First-principles data

Compound & Space group & System & Functional & Average DOS within approximately ±0.2 eV of the Fermi level [states/eV per atom] & DOS spin polarization near E$_F$ [%] & max. atomic spin moment m$_s$ [Bohr magnetons] \\
\hline
Nb1 Se4 Te2 V2 & P3m1 & spins ferromagnetic & r2SCAN+D3(BJ) & 0.382 & 15.47 & 1.158 \\